Simulation summary

dissociative (e,2e) reaction of gas-phase InI3 leading to neutral InI2 and the I⁺ ion by PBE0-D3(BJ)//ωB97X-D3(BJ) (remark: not checked against measurements) -> thermochemical threshold Eth(0 K) 12.90 eV
bare silicon (001) wafer surface, 2×1 reconstructed, reaction SiH4(g) → SiH3* + H* (dissociative adsorption; SiH3 goes to the P atom and H to the Si atom) at the two atoms of one dimer (bare Si and bare P), 2.36 nm² slab cell by rev-vdW-DF2//r2SCAN+rVV10 (remark: r2SCAN+rVV10 missed its lab check on barriers) -> activation energy from the adsorbed state 0.28 eV, apparent activation energy (TS relative to the separated reactants) 0.15 eV, activation energy of the reverse reaction 1.63 eV, overall reaction barrier, maximum energy rise from any state to a subsequent state 0.28 eV
a shorted capacitor of polar (Pca21) Hf0.5Zr0.5O2 (001) between W(110) electrodes, 8 cation planes thick, ordered alloy, bcc W strained to fit the film, abrupt single-domain model, polarization counted from cubic fluorite, with 1/2 O removed for each outermost cation at its top interface, at the bottom electrode by TASK on r2SCAN+rVV10 geometries (remark: the same calculation in r2SCAN+rVV10 missed its lab check; includes any change in the interface's bonding) -> electron barrier change ΔΦn upon polarization switching (away from the electrode minus toward it) -0.45 eV
amorphous TiO2 with 4.1 OH per nm², reaction [C4H10O3P]H* + HfCl4 → [C4H10O3P]HfCl3* + HCl at a full inhibitor layer of butylphosphonic acid (bound by BuPO3H2 + OH* → PC4H10O3* + H2O; 3.4 per nm²), 1.46 nm² cell, gas at 10 Pa by transition-state theory on rev-vdW-DF2//r2SCAN+rVV10 (remark: not checked against measurements; an unconfirmed saddle; one patch of a glass that a learned potential made; with estimated vibrations) -> log10 of net reaction events per site per second at 150 °C, disregarding competing reactions 2.8, log10 of net reaction events per site per second at 250 °C, disregarding competing reactions 3.9, log10 of net reaction events per site per second at 350 °C, disregarding competing reactions 3.6
CuCl(110) surface, vacancy left by removing a top Cu atom (originally bonded to 3 Cl) and 1 Cl, lateral cell area of 1.60 nm² by RPBE//r2SCAN+rVV10 (remark: not checked against measurements; the whole slab distorted, so it may not be the real surface) -> change in energy once the other metal atoms can change sites -0.08 eV
B33 HfPt (Cmcm), crystal structure from r2SCAN, cell edges a, c, b in order of increasing length by r2SCAN + SOC + Boltzmann transport with a constant mean free path (remark: the same calculation in r2SCAN missed its lab check; the lattice has imaginary phonons at 295 K in one or more functionals) -> apparent Hall density at T = 295 K based on the magnitude of the average RH 7.75 ×10²² cm⁻³, Hall mobility per nanometre of carrier mean free path (T = 295 K) 0.452 cm²/(V s)
polar orthorhombic (Pca21) Hf0.5Zr0.5O2 with Ni on 9.38% of the cation sites and compensating vacancies on 4.69% of the O sites, stress-free, one quasi-random Zr15Hf14Ni3O61 cell, single domain, axis 1 the long one and 3 along the polarization as counted from fluorite by r2SCAN+rVV10 (remark: not checked against measurements) -> elastic modulus C11 336 GPa, elastic modulus C22 357 GPa, elastic modulus C33 355 GPa, elastic modulus C23 123 GPa, elastic modulus C13 111 GPa, elastic modulus C12 140 GPa
amorphous HfO2 with 6.7 OH per nm², H2O adsorbed on a full inhibitor layer of ethanethiol (bound by EtSH + OH* → C2H5S* + H2O; 3.3 per nm²), 1.19 nm² cell by r2SCAN+rVV10 (remark: one patch of a glass that a learned potential made; the reference surface relaxed to a lower form) -> closest O···Hf contact, O of the molecule to Hf of the surface 2.45 Å, closest H···O contact, H of the molecule to O of the surface 2.25 Å, total Bader charge of the adsorbed molecule 0.02 e
Si, Cl_i–Sb_Si, net spin moment: 1 μB for charge +1, 0 μB for charge 0, metastable defect configuration for charge 0 by HSE06 (remark: one charge is never the lowest (negative U); the pair isn't bound at some charges; such values missed their lab check) -> Franck–Condon relaxation energy in charge state +1 after a vertical transition from charge state 0 0.26 eV, Franck–Condon relaxation energy in charge state 0 after a vertical transition from charge state +1 0.27 eV
Ta(N(CH3)2)3* on Al-terminated Al3Ta(110) by RPBE//rev-vdW-DF2 (remark: the same calculation in rev-vdW-DF2 missed its lab check) -> formation energy ΔEf with respect to solid tantalum and gaseous CH4, NH3 and H2 6.60 eV
amorphous SiO2 surface with an OH density of 4.1 nm⁻², GeCl4 adsorbed, lateral cell area: 1.45 nm² by transition-state theory on r2SCAN+rVV10 (remark: not checked against measurements; one patch of a glass that a learned potential made; the reference surface relaxed to a lower form; the slab has a lower form) -> Arrhenius Ea for molecular desorption at 250 °C 0.50 eV, log10 of the attempt frequency for molecular desorption in s⁻¹ at 250 °C 15.9, log10[k_des,mol (s⁻¹)] at 150 °C 10.0, log10[k_des,mol (s⁻¹)] at 250 °C 11.1, log10[k_des,mol (s⁻¹)] at 350 °C 11.9, log10[k_des,mol (s⁻¹)] at 450 °C 12.4
freestanding MgO thin film with (110) surfaces and 10 cation layers derived from the Fm-3m rocksalt structure, 2×2 cell, with 1 × (O replaced by 2 Cl) on each face per 50 Å² cell by r2SCAN+rVV10 (remark: the same calculation in HSE06 missed its lab check; the k-mesh can miss a band edge) -> ionization energy from the bulk VBM averaged over both surfaces 7.08 eV
cubic rocksalt (B1) Al0.75Sc0.25N with 2.08% boron substitution on the cation sublattice, fully relaxed Al35Sc12BN48 supercell, one special quasi-random structure by r2SCAN (remark: not checked against measurements) -> cell parameter a 4.178 Å
amorphous In-Ga-Zn oxide (In:Ga:Zn = 3:1:2), In atom (bonded to 6 O; to 5 O without the defect; 2.68 Å from the defect) at interstitial H (charge -1; as a hydroxyl; nearest metals Zn at 2.4 Å, Zn at 2.4 Å, In at 2.6 Å, In at 2.7 Å and In at 2.9 Å) by r2SCAN (remark: such values missed their lab check, which had only other elements; a learned potential made the glass; the structure isn't a minimum in HSE06; it may ionize in a larger cell; metals trap two of the electrons, and in HSE06 such forms are almost never as stable as charge +1; includes a lasting rearrangement of the glass) -> indium-115 quadrupolar coupling C_Q -159 MHz, asymmetry parameter of the nuclear quadrupole interaction 0.35
[Zr(H3SiO4)(OH)3(H2O)2](aq), distorted octahedral, singlet, ligand bound by 1 O, protonated at O ×3; ligand, in any protonation state: silicate by ωB97M-V/SMD//B3LYP-D4 with no outer waters -> highest occupied molecular orbital (HOMO) energy -10.756 eV, E_LUMO (possibly a diffuse state) 0.468 eV, solvation free energy (continuum model) -226.2 kJ/mol, dipole moment 15.60 D
Ru (0001), bare, reaction [C4H10O3P]H* + Hf(MeCp)2Me(OMe) → [C4H10O3P]Hf(MeCp)2(OMe)* + CH4 (Hf(MeCp)2Me(OMe) = methoxo(methyl)bis(methylcyclopentadienyl)hafnium) at a full inhibitor layer of butylphosphonic acid (bound by BuPO3H2 → PC4H10O3* + ½ H2; 5.7 per nm²), less one molecule per cell,, lateral cell area: 1.57 nm² by optB88-vdW//r2SCAN+rVV10 (remark: not checked against measurements; from a constrained structure, not a true saddle; the reference layer relaxed to a lower form) -> apparent barrier (transition state vs. separated reactants) 2.97 eV, activation barrier from the adsorbed state 4.05 eV
reaction of adsorbed Ti(NH3)Br3 to give adsorbed Ti(HBr)(NH2)Br2 on a slab of TiN(100) terminated by N/Ti by harmonic transition-state theory on r2SCAN+rVV10//rev-vdW-DF2 (remark: the same calculation in rev-vdW-DF2 missed its lab check on barriers; further bonds break past the saddle) -> 200 °C forward rate constant, log10(k/s⁻¹) -5.9, 300 °C forward rate constant, log10(k/s⁻¹) -2.6, 400 °C forward rate constant, log10(k/s⁻¹) -0.2, lg(k_rev/s⁻¹) at 300 °C 7.6
the gas-phase abstraction SiHCl3 + CH3 → SiHCl2 + CH3Cl by transition-state theory with Eckart tunneling on r2SCAN-D4//ωB97X-D3(BJ) -> log10 k_HPL at 100 °C (k in cm³/molecule/s) -29.0, log10 k_HPL at 200 °C (k in cm³/molecule/s) -25.4, log10 k_HPL at 300 °C (k in cm³/molecule/s) -23.1, log10 k_HPL at 400 °C (k in cm³/molecule/s) -21.5
sinoite (N2OSi2), V_N–O_N, charge +1, spin 1/2, about C1 symmetry, nucleus: O with 2 Si at 1.70 to 1.71 Å, part of the defect, 4.61 Å from the atom with the most spin by HSE06 (remark: this charge is never the stable one) -> ¹⁷O principal hyperfine coupling constant (smallest in magnitude) -28.0 MHz, ¹⁷O principal hyperfine coupling constant (middle by magnitude) -28.3 MHz, ¹⁷O principal hyperfine coupling constant (largest in magnitude) -38.9 MHz, core-polarisation term of the isotropic ¹⁷O HFCC 2.25 MHz
a 4-layer stack of MoS2 in AbA BcB CaC AbA stacking, sites lettered from the bottom, anions in capitals, doped by two symmetric gates, carriers at 300 K, atoms held fixed by LDA (remark: not checked against measurements) -> proportion of carriers residing in layer 1 from the bottom for a total sheet electron density of 0.3×10¹³ cm⁻² 0.36, proportion of carriers residing in layer 2 from the bottom for a total sheet electron density of 0.3×10¹³ cm⁻² 0.40, proportion of carriers residing in layer 3 from the bottom for a total sheet electron density of 0.3×10¹³ cm⁻² 0.20, proportion of carriers residing in layer 4 from the bottom for a total sheet electron density of 0.3×10¹³ cm⁻² 0.05, proportion of carriers residing in layer 1 from the bottom for a total sheet electron density of 1×10¹³ cm⁻² 0.35, proportion of carriers residing in layer 2 from the bottom for a total sheet electron density of 1×10¹³ cm⁻² 0.38
gaseous MoO2Cl(AsH3), name: (arsine)chlorodioxomolybdenum by ωB97M-V//ωB97X-D3(BJ) (remark: not checked against measurements) -> adiabatic ionization potential 7.68 eV
H_O in a-InGaO (In:Ga = 1:2), mean value over the sites by HSE06 (remark: a learned potential made the glass; not checked against measurements) -> lowest single-jump barrier, M–H → M′–H, charge +1 1.41 eV, Ea,min of the single hop from H on metal to hydroxyl, q = +1 1.28 eV
NbI4 → NbI3 + I (gas phase) by PBE0-D3(BJ)//ωB97X-D3(BJ) (remark: not checked against measurements) -> BDE(0 K) 2.86 eV
amorphous ternary oxide containing indium and zinc in a mole ratio of 1 to 2, Zn atom (bonded to 4 O; 3.80 Å from the defect) at interstitial H (charge -1; as H on metal; nearest metals Zn at 1.7 Å, Zn at 1.8 Å, In at 2.1 Å, Zn at 3.1 Å and Zn at 3.7 Å) by LAK on r2SCAN geometries (remark: such values missed their lab check; a learned potential made the glass; usually not the lowest form at this charge; the sign means little, as η is near 1) -> ⁶⁷Zn C_Q 17.3 MHz
O_i in a stack of amorphous Al2O3 between W(110) electrodes at 6.2 excess O per square nanometre, interface #1, 1.4 Å from the electrode's outermost atomic layer, 8.8×10¹³/cm² by LAK (remark: one site in one model; not checked against measurements) -> defect formation energy at the electrode Fermi level, referenced to O2 molecules -4.30 eV
Gd/Ta co-doped tetragonal ZrO2 (P42/nmc) with 6.25% Gd and 6.25% Ta on the cation sites, fully relaxed Zr28Gd2Ta2O64 supercell, one special quasi-random structure by LDA (remark: not checked against measurements) -> mean optical dielectric constant 5.57
amorphous indium gallium zinc oxide with an atomic ratio of In:Ga:Zn = 2:1:2, Zn atom (neighbours O at 1.93, 2.03, 2.05 and 2.14 Å; H at 1.79 Å; nearest metal Zn at 2.88 Å; 1.79 Å from the defect) at interstitial H (charge -1; as H on metal; nearest metals Zn at 1.8 Å, In at 1.8 Å, Zn at 3.0 Å, Ga at 3.0 Å and In at 3.0 Å) by HSE06 on r2SCAN geometries (remark: such values missed their lab check; a learned potential made the glass; usually not the lowest form at this charge; includes a lasting rearrangement of the glass) -> ⁶⁷Zn C_Q 19.8 MHz, asymmetry parameter of the nuclear quadrupole interaction 0.81
excess K atom in non-crystalline LaAlO3, charge state q = +1, electron chemical potential at midgap, average over the cells' most stable sites by PBEsol on r2SCAN geometries (remark: not checked against measurements; a learned potential made the glass) -> solution energy relative to bulk K -0.89 eV, solution energy relative to a free K atom -1.81 eV
gas-phase reaction SiHBr3 → SiBr3 + H by r2SCAN-D4//PBE0-D3(BJ) (remark: not checked against measurements) -> ΔH_rxn at 298 K 347.3 kJ/mol
O-deficient orthorhombic Pca2_1 Hf0.75Zr0.25O2 with uncompensated vacancies on 4.69% of the O sites, fully relaxed Hf24Zr8O61 supercell, one special quasi-random structure by r2SCAN+rVV10 -> effective number of nearest neighbors of Hf 6.6, mean bond length around Hf 2.128 Å, effective number of nearest neighbors of Zr 5.9, mean bond length around Zr 2.144 Å, effective number of nearest neighbors of O 3.4, mean bond length around O 2.130 Å
gaseous Ru(EtCp)(dmpd)⁻, doublet, rearranged, anion of: (2,4-dimethylpentadienyl)(ethylcyclopentadienyl)ruthenium (DER) by ωB97X-D3(BJ) (remark: the ion is at best metastable) -> zero-point vibrational energy (ZPVE) 8.131 eV
non-crystalline InGaZnO4, In atom (bonded to 6 O; 3.78 Å from the defect) at an O vacancy (charge 0; the missing O was bonded to 1 In, 1 Ga and 2 Zn; nearest metals Zn at 1.5 Å, Ga at 2.0 Å, Zn at 2.3 Å, In at 2.9 Å and Ga at 3.3 Å) by r2SCAN (remark: not checked against measurements; a learned potential made the glass; with the core hole its sign may differ) -> initial-state ΔBE(In 1s) vs. the In mean in the defect-free film -0.45 eV, ΔEB(In 1s, initial state) with respect to the same site in the defect-free cell 0.02 eV